Computed values

compound & space group & case & theory & remark & result \\
\hline
CH₂* → CH* + H* on Rh(211) & - & - & optB88-vdW//rev-vdW-DF2 & not checked against measurements & reaction energy at infinite separation of the adsorbed species -0.40 eV \\
amorphous InGaZnO4 of low density (5.24 g/cm³) & - & O atom (bonded to 3 In and 1 Zn; 3.33 Å from the defect) at an O vacancy (charge 0; the missing O was bonded to 2 In and 1 Ga; nearest metals In at 2.4 Å, In at 2.5 Å, Ga at 3.1 Å, Ga at 3.4 Å and In at 3.5 Å) & HSE06 on r2SCAN geometries & such values missed their lab check; a learned potential made the glass & C_Q(¹⁷O) 3.10 MHz \\
beta-trisilicon tetranitride & P6₃/m & Mg_Si center, charge -1, spin 1/2, about Cs symmetry, nucleus: Si with 4 N at 1.73 Å, 4.17 Å from the atom with the most spin, mean of 2 alike & PBEsol on HSE06 geometries & the isotropic part lacks core polarization & isotropic ²⁹Si hyperfine parameter A_iso 1.33 MHz; ²⁹Si anisotropic HFCC A_aniso (A∥ = A_iso + 2A_aniso) -0.15 MHz \\
adsorbed HCl on a bare α-Al₂O₃ (11̄02) surface & - & coverage 0.82 per nm², reacted: split into Cl (on Al) and H (on O), 1 Cl-H bond opened & RPBE-D3//r2SCAN+rVV10 & not checked against measurements; other products may be lower & energy change on reactive adsorption of the gas-phase molecule (negative if exothermic) -1.88 eV \\
Ru(acac)3 → Ru(CH₃C(O)CHC(CH₂)O)(acac)2 + H (reactant and products adsorbed on Ru(101̄5)) & - & acac: acetylacetonate & harmonic transition-state theory on rev-vdW-DF2 & this method missed its lab check on barriers & log10 k_fwd (s⁻¹) at 200 °C 9.0; log10 k_fwd (s⁻¹) at 300 °C 9.6; log10 k_fwd (s⁻¹) at 400 °C 10.0; log10 kb (s⁻¹ per site, unit coverages) at 300 °C 1.4; base-10 logarithm of the reactive sticking coefficient at 300 °C 0.0 \\
zinc-blende CdS & F-43m & Mo on Cd's site & DD-RSH-CAM & - & zero-phonon line for hole capture in charge state +1 1.54 eV; relaxation energy for hole capture in charge state +1 0.66 eV; average phonon energy ⟨ħω⟩ for hole trapping at a defect of charge +1 35 meV; lower-bound Huang-Rhys factor for capture of a hole by the defect with charge +1 18.9; classical NMP hole-capture barrier (initial charge state +1) 0.30 eV; photoluminescence peak energy for radiative recombination of a valence-band hole with the defect in charge state +1 0.89 eV \\
amorphous In-Zn oxide (In:Zn = 1:1) & - & In atom (neighbours O at 2.03, 2.11, 2.15, 2.27, 2.44 and 2.52 Å; nearest metal Zn at 3.27 Å; 2.04 Å from the defect) at an O vacancy (charge +2; the missing O was bonded to 3 In and 2 Zn; nearest metals In at 2.0 Å, In at 2.4 Å, Zn at 2.5 Å, Zn at 2.7 Å and In at 2.7 Å) & LAK on r2SCAN geometries & such values missed their lab check, which had only other elements; a learned potential made the glass & indium-115 quadrupolar coupling C_Q -334 MHz; EFG tensor asymmetry 0.59 \\
step in which surface-bound Al(CH₃CH(CH₂)CH₃)2 and ScI₃ react to leave Al(CH₃CH(CH₂)CH₃)2I and ScI₂ bound to the (111) face of Al₃Sc terminated by aluminum and scandium & - & - & harmonic transition-state theory on RPBE//rev-vdW-DF2 & an adsorbate has partly split; close to its periodic image, so may depend on the cell's size & log10 kb (s⁻¹ per site, unit coverages) at 300 °C 7.5 \\